Simulation summary

Crystal	Symmetry	System	Method	Remark	Result
4H-SiC	P6_3mc, no. 186	phosphorus-oxygen pair (P_Si–O_i), 4H polytype, charge 0, spin 1/2, on the hexagonal site of Si, about Cs symmetry, nucleus: C with 1 P at 1.81 Å and 3 Si at 1.90 Å, 1.81 Å from the atom with the most spin, mean of 2 alike	r2SCAN on HSE06 geometries	this charge is never the stable one; in a test radical the isotropic part was over 25% off the all-electron value	A_iso(¹³C) 60.7 MHz; b(¹³C) (where A∥ = a + 2b) 3.35 MHz
C	Fd-3m, no. 227	carbon-carbon pair (C_i–C_i), charge +1, spin 1/2, about C2h symmetry, nucleus: C with 4 C at 1.48 to 1.55 Å, 2.43 Å from the atom with the most spin, mean of 4 alike	PBEsol on HSE06 geometries	not a gapped ground state in this method	A_iso(¹³C) 4.11 MHz; b(¹³C) (where A∥ = a + 2b) 0.95 MHz; integrated spin magnetization in the atom's Voronoi volume 0.007 electrons